Calculated properties

anti-K2NiF4-type Ca4P2O(101) covered by wurtzite-stannite Cu2CdSiSe4(010) was studied in r2SCAN+rVV10 with HSE06 band edges, where its E_v(Cu2CdSiSe4) - E_v(Ca4P2O) equals -0.418 eV and its E_c(Cu2CdSiSe4) - E_c(Ca4P2O) equals -0.880 eV.
Within r2SCAN+rVV10 with HSE06 band edges, Fm-3m SrO(100) on Fm-3m PbSe(110) is found to have an E_v(SrO) - E_v(PbSe) of -1.53 eV and an E_c(SrO) - E_c(PbSe) of 2.93 eV.
Pm-3m HoRh(110) on Cmc21 ZrGeTe4(010) was studied in r2SCAN+rVV10 (remark: this method failed a lab check: work of separation), where its work of separation per unit area equals 1.37 J m-2.
Pnnm Pd2B(101) on Fm-3m NiSi2(110) was studied in r2SCAN+rVV10, where its work of separation per unit area equals 2.76 J m-2, its shortest nearest-neighbour distance across the interface equals 2.09 Å and its Φ(Pd2B) − Φ(NiSi2) equals 0.573 eV.
Within r2SCAN+rVV10, cubic Ge(111) covered by chalcopyrite CaGeN2(110), fit 2 is found to have a work of separation per unit area of 1.69 J m-2, a shortest nearest-neighbour distance across the interface of 1.92 Å and an interface dipole potential step ΔV of -1.66 eV.
MoSSe monolayer (S side down) in contact with TiSe2 was studied in r2SCAN+rVV10, where its unrelaxed W_sep equals 0.279 J m-2, its height of the monolayer above the substrate surface equals 3.36 Å, its work function Φ of the contact equals 5.52 eV and its sheet-induced vacuum level shift equals -0.802 eV.
Within r2SCAN+rVV10, YTe2 [P4/nmm, no. 129] is found to have a mean atomic volume of 28.9 Å^3/atom.
Cu3SiTe4 [I-42m, no. 121] was studied in r2SCAN+rVV10, where its volumetric mass density equals 5.99 g/cm3, its energy above the convex hull of competing phases equals -9 meV/atom, its cohesive energy of the solid equals 3.52 eV per atom and its density of states at the Fermi level equals 0.48 per eV per atom.
Within r2SCAN+rVV10, tetragonal Cu2CdSiTe4(103) covered by Chevrel-phase Mo3Te4(11-20) is found to have a shortest nearest-neighbour distance across the interface of 2.51 Å and an interface dipole potential step ΔV of 0.563 eV.
the GaSb0.125As0.875/MgS heterojunction grown on GaAs(110) was studied in HSE06 with spin–orbit coupling, where its E_v(GaSb0.125As0.875) - E_v(MgS) equals 2.91 eV, its theoretical band gap E_g of GaSb0.125As0.875 equals 1.07 eV and its theoretical band gap E_g of MgS equals 4.53 eV.
Ta8Sn [I4/mmm] was studied in r2SCAN, where its ΔE_f equals -0.01 eV per atom.
Within r2SCAN+rVV10 with HSE06 band edges, a WSeS/W0.5Mo0.5S2 heterobilayer is found to have an E_c(WSeS) - E_c(W0.5Mo0.5S2) of -0.00277 eV.